crystal & symmetry & system & functional & remark & result & measured \\
\hline
cubic CaZrO3 & Pm-3m & - & mBJ & doubtful & reciprocal of the direction-averaged inverse hole effective mass 1.528 mₑ & - \\
CuAu-ordered Ga2PAs & - & - & GGA-PBEsol & - & reciprocal of the direction-averaged inverse hole effective mass 0.143 mₑ & - \\
InGaAlP3 & Cm, no. 8 & (100)-plane biaxial strain: +1.5%, cell clamped out of plane & GGA-PBE & - & reciprocal of the direction-averaged inverse hole effective mass 0.215 mₑ; strain energy per atom 5.223 meV/atom; ⟨σ_∥⟩ (tension positive) 2.470 GPa & - \\
cubic strontium titanium trioxide & Pm-3m, no. 221 & pressurized to 6 GPa & LDA & doubtful & reciprocal of the direction-averaged inverse hole effective mass 1.266 mₑ & - \\
AlGa3SbP3 & R3m, no. 160 & using the AlGa3AsP3 cell parameters & GGA-PBE & - & reciprocal of the direction-averaged inverse hole effective mass 0.202 mₑ & - \\
HfSn3O8 & I-42m & - & r²SCAN & - & reciprocal of the direction-averaged inverse hole effective mass 1.594 mₑ & - \\
OsSbSe & P2_1/c, no. 14 & +2.4% (001) biaxial strain & PW91 & doubtful & reciprocal of the direction-averaged inverse hole effective mass 1.096 mₑ & - \\
Pb2ZrTiO6 (lead zirconate titanate 50/50) & Pmm2, no. 25 & - & GGA-PBE & doubtful & reciprocal of the direction-averaged inverse hole effective mass 0.582 mₑ & - \\
RuFeS4 & P2/m & - & GGA-PBE & - & reciprocal of the direction-averaged inverse hole effective mass 0.839 mₑ & - \\
Na3AgS2 & Ibam, no. 72 & (001)-plane biaxial strain: +1%, cell clamped out of plane & RPBE & doubtful & reciprocal of the direction-averaged inverse hole effective mass 1.504 mₑ & - \\
InGa3O6 & Cm, no. 8 & +3% (010) biaxial strain & GGA-PBE & - & reciprocal of the direction-averaged inverse hole effective mass 4.375 mₑ; strain energy per atom 17.01 meV/atom; ⟨σ_∥⟩ (tension positive) 7.590 GPa & - \\
SnSi2S6 & C2 & - & GGA-PBE & - & reciprocal of the direction-averaged inverse hole effective mass 1.764 mₑ & - \\
GaP (gallium monophosphide) & - & - & GGA-PBEsol & - & reciprocal of the direction-averaged inverse hole effective mass 0.206 mₑ & hole mass 0.6 m_e (single value) \\
InScN2 & P4/mmm, no. 123 & - & RPBE & doubtful: the gap is so narrow that the bands may be inverted & reciprocal of the direction-averaged inverse hole effective mass 0.552 mₑ & - \\
LiBS2 (lithium metathioborate) & P3m1, no. 156 & [0001] axis strained by +2%, remaining dimensions unchanged & r²SCAN & doubtful & reciprocal of the direction-averaged inverse hole effective mass 0.889 mₑ & - \\
InSbO4 (indium antimonate) & P3_121, no. 152 & - & MS2 & doubtful & reciprocal of the direction-averaged inverse hole effective mass 7.426 mₑ & - \\
Na2FeO3 & Cmc2_1, no. 36 & -0.5% (001) biaxial strain & PW91 & - & reciprocal of the direction-averaged inverse hole effective mass 1.979 mₑ; highest spin magnetic moment among all atomic sites 2.653 μB & - \\
GaAl2P3 & Imm2, no. 44 & - & r²SCAN & - & reciprocal of the direction-averaged inverse hole effective mass 0.319 mₑ & - \\
MgHg3Ge2Se8 & C2, no. 5 & (001)-plane biaxial strain: +1.6%, cell clamped out of plane & r²SCAN & - & reciprocal of the direction-averaged inverse hole effective mass 0.314 mₑ & - \\
SnCdO2 & Cm, no. 8 & - & r²SCAN & - & reciprocal of the direction-averaged inverse hole effective mass 0.781 mₑ & - \\
SiO2 & Cc & -2.4% uniaxial strain along [010] & rev-vdW-DF2 & doubtful & reciprocal of the direction-averaged inverse hole effective mass 2.669 mₑ & - \\
NaLi2F3 & P2_1/m, no. 11 & - & PBE+D4 & doubtful & reciprocal of the direction-averaged inverse hole effective mass 3.268 mₑ & - \\
rock-salt CsF & Fm-3m & - & LDA & - & reciprocal of the direction-averaged inverse hole effective mass 1.571 mₑ & - \\
2H-YCuO2 & P63/mmc & at 6 GPa & r²SCAN+rVV10 & doubtful & reciprocal of the direction-averaged inverse hole effective mass 4.591 mₑ & - \\
Cs2SnICl5 & I4mm, no. 107 & +1.5% (100) biaxial strain & GGA-PBE & - & reciprocal of the direction-averaged inverse hole effective mass 1.329 mₑ; strain energy per atom 0.503 meV/atom; ⟨σ_∥⟩ (tension positive) 0.213 GPa & - \\
Sn3GeO8 & C2/m, no. 12 & +3% (010) biaxial strain & GGA-PBEsol & - & reciprocal of the direction-averaged inverse hole effective mass 1.496 mₑ; strain energy per atom 16.96 meV/atom; ⟨σ_∥⟩ (tension positive) 7.780 GPa & - \\
YAl2N3 & Cmc2_1, no. 36 & under uniaxial strain of +2% in the [010] direction & GGA-PBEsol & doubtful & reciprocal of the direction-averaged inverse hole effective mass 1.414 mₑ & - \\
BrF3 & Cmc21 & +1% biaxial strain in the (001) plane & PBE+D3(BJ) & - & reciprocal of the direction-averaged inverse hole effective mass 2.128 mₑ & - \\
GaAlO3 & - & two-dimensional structure & LAK & - & reciprocal of the direction-averaged inverse hole effective mass 4.872 mₑ & - \\
PtPdSe2S2 & P2_1, no. 4 & - & r²SCAN & doubtful: the gap is so narrow that the bands may be inverted & reciprocal of the direction-averaged inverse hole effective mass 0.617 mₑ & - \\
LaLuAl2O6 & I-42m, no. 121 & +1% (001) biaxial strain & GGA-PBE & doubtful & reciprocal of the direction-averaged inverse hole effective mass 1.216 mₑ & - \\
Ga7Te10 & R32, no. 155 & - & GGA-PBEsol & - & reciprocal of the direction-averaged inverse hole effective mass 1.534 mₑ & - \\